Calculated properties

1. Sr4SbAs (P4/mmm), substitutional Ca on the Sr site (Ca_{Sr}), site fraction 1/16: WC electronic density of states near the Fermi level (within about 0.4 eV) 0.940 states/eV per atom
2. Cu3PS4 (Pmn21), substitutional Hf on the Cu site (Hf_{Cu}) (site 1 of 2), site fraction 1/12: DD-r²SCANH (remark: doubtful) computed widest band gap in the vicinity of the Fermi level 0.475 eV
3. Ge2SnClF7 (Cm): r²SCAN+rVV10 formation energy -2.24 eV/atom
4. Y2NiIn, (110) film, about 7 Å thick (on the ordered crystal's own axes), with Al for the outermost In: DFT-HSE06 electronic density of states near the Fermi level (within about 0.2 eV) 0.625 states/eV per atom
5. VGe2 (I4/mmm), (100) surface, 9.7 Å film: DFT-r2SCAN WF 4.80 eV
6. Sn2Se3 (R-3m), neutral interstitial Sn (Sn_{i}), 35 atoms/cell: r²SCAN+D3(BJ) electronic density of states near the Fermi level (within about 0.4 eV) 0.419 states/eV per atom
7. Sr2Zr3O8 (C2/m), Hf substituting for Zr (site 2 of 2), 1 in 6: DFT-r2SCAN computed widest band gap in the vicinity of the Fermi level 4.462 eV, computed HOMO-LUMO energy gap ΔEHL 4.462 eV
8. MnAl2Ge (Cmcm), (001) surface, 15.7 Å film: PET-OMat-S (machine-learned potential) surface energy σ 1.40 J/m^2
9. HfZr3VN5 (I4mm), neutral N vacancy (next to 4 V and 2 Zr), 50-atom cell: PBEsol+DMFT (remark: not the ground state) largest lasting magnetic moment of any d shell in the paramagnetic regime 2.344 μ_B, maximum short-time (τ = 0) d-shell moment 2.646 μ_B
10. PtSSe (P-3m1), sheet, 4-layer: rev-vdW-DF2 ionization energy 4.60 eV
11. YRu4P12 (Im-3), S substituting for P, 1 in 24: DFT-HSE06 (remark: doubtful: it includes the strain energy of another functional's geometry) substitution energy -0.26 eV
12. Hf2ZrSn2S10 (Cm), sheet, 2-layer: r²SCAN+rVV10 energy of cleavage 0.29 J/m^2
13. NaMnSi2O6 clinopyroxene, substitutional Ni on the Mn site (Ni_{Mn}), site fraction 1/4: optPBE-vdW total magnetization of the cell 13 μ_B, maximum local spin moment 3.559 μ_B
14. Hf3S2SeTe3 (Cm): rVV10 electronic density of states near the Fermi level (within about 0.4 eV) 0.205 states/eV per atom
15. Pd2Ni2GeTi (P4mm): DFT-PBEsol computed energy gap 0.00 eV
16. Cs2NiCl5 (I4mm), neutral Cl vacancy (V_{Cl}) (site 1 of 2), 32 atoms/cell: DFT-PBEsol total magnetization of the cell 3 μ_B, maximum local spin moment 0.619 μ_B
17. YNi2CuGa4 (R-3m), (10-10) surface, 4.7 Å film: N12 (remark: doubtful: it includes the strain energy of another functional's geometry) surface energy σ 1.30 J/m^2
18. Cd3Al2GaAs3Se3 (Cm): DFT-r2SCAN calculated density 5.018 g/cm^3, average distance from each atom to its closest neighbor 2.488 Å, a-axis length 7.134 Å, length of lattice vector b 12.36 Å, length of lattice vector c 7.325 Å, ∠(a, c) of the conventional cell 108.9 °
19. Ge2SnTe4 (C2/m): DFT-PBEsol formation energy -0.10 eV/atom
20. Ti4GeC2Bi (P-6m2): DFT-HSE06 computed energy gap 0.00 eV
21. PdSeI2 (P-1), (010) surface, 12.7 Å film: DFT-PBEsol average distance from each atom to its closest neighbor 2.549 Å, vertical distance between the film's topmost and bottommost nuclei 11.96 Å, separation of the closest pair of atoms 2.403 Å
22. RuI3 (P63/mcm), neutral O interstitial, 24-atom cell, I-rich: rVV10 (remark: doubtful: the cells may differ in a second way, such as a distortion that only some of them made, so their differences needn't come from the stated change) formation energy E_f -0.56 eV
23. MnFeGa (I4mm), (110) face, 9.2-Å-thick slab: DFT-HSE06 electronic density of states near the Fermi level (within about 0.2 eV) 0.259 states/eV per atom, spin polarisation near the Fermi level 14.58 %, maximum local spin moment 3.890 μ_B
24. CdAtCl (C2): optPBE-vdW (remark: doubtful: it includes the strain energy of another functional's geometry) E_mix (ref. CdAt2 and CdCl2, both I-42d) 8.695 meV per atom
25. Mo5RuAgAl (Pmm2), neutral Mo-on-Ag antisite (Mo_{Ag}), 32 atoms/cell: DFT-PBEsol (remark: doubtful: the average over energy may be far from the value at the Fermi level itself, and can even change the other way) electronic density of states near the Fermi level (within about 0.4 eV) 0.657 states/eV per atom
26. UAg2Tl2Se4 (C2/m), (010) surface, 6.3 Å film: BEEF-vdW conduction band minimum below the vacuum level 4.78 eV
27. BaSrPtSi, (11-20) film, thickness ≈ 11 Å, indices referred to the ordered cell, La substituted for the outermost Ba: HISS+SOC electronic density of states near the Fermi level (within about 0.2 eV) 0.578 states/eV per atom
28. Pt5InBi (P4/mmm), substitutional Sn on the Bi site (Sn_{Bi}), site fraction 1/4: DFT-PBEsol substitution energy -1.07 eV
29. Pd2InAl, (110) film, ca. 9 Å thick, outermost aluminum exchanged for gallium: rMS-RPBEl (remark: doubtful) electronic density of states near the Fermi level (within about 0.2 eV) 0.332 states/eV per atom
30. MgCu2-type ScAl2, substitutional Ge on the Al site (Ge_{Al}), site fraction 1/16: DFT-PBEsol substitution energy -0.18 eV
31. PbClI (P3m1), sheet, 2-layer: vdW-DF-cx energy of cleavage 0.27 J/m^2
32. zinc-blende GaSb (F-43m), Sn substituting for Sb, 1 in 16: DFT-r2SCAN a-axis length 6.130 Å, avg. dopant–NN distance (4 neighbors) 2.613 Å, volume change per atom -0.080 %